[r²SCAN shifted to the HSE06 gap] ScSe2 (C2/m): computed onset–gap separation (E_onset − E_gap) = 1.11 eV, absorption threshold for vertical transitions at α = 10 μm⁻¹ = 2.25 eV, direct absorption coefficient at 589 nm = 4.7 per μm, ideal PCE at 0.5 μm absorber thickness (direct transitions only) = 8.2 %
[DFT (r2SCAN)] Na2AgPtO4 (P2/m): V/N = 12 Å^3/atom
[DFT (r2SCAN)] HfAu8Zn2 (C2/m): D(EF) = 0.28 per eV per atom
[DFT (r2SCAN)] La2YIr9 (R-3m): imaginary part of the interband dielectric function at 0.5 eV = 95, imaginary part of the interband dielectric function at 0.75 eV = 61, imaginary part of the interband dielectric function at 1 eV = 49, imaginary part of the interband dielectric function at 1.25 eV = 45, imaginary part of the interband dielectric function at 1.5 eV = 43, imaginary part of the interband dielectric function at 2 eV = 27
[DFT (r2SCAN)] arsenopyrite-type FeAsTe: elastic tensor component C44 = 95.1 GPa, elastic tensor component C55 = 84.8 GPa, elastic tensor component C66 = 111 GPa, elastic tensor component C15 = 2.4 GPa, elastic tensor component C25 = -9.9 GPa, elastic tensor component C35 = -25.8 GPa
[r²SCAN+rVV10] Cs2NpCl4F2 (C2/m): V/N = 30 Å^3/atom
[r²SCAN+rVV10] Bi2S2BrCl (Pmm2): occupation n_6s per Bi atom = 2.0, occupied Bi 6s band centre relative to the VBM = -9.70 eV, occupation n_6p per Bi atom = 2.0, occupation n_3p per S atom = 4.7, occupied S 3p band centre relative to the VBM = -2.04 eV, occupation n_4p per Br atom = 5.4
[hybrid DFT (HSE06)] CsKTe5 (Cm): computed band gap = 0.9 eV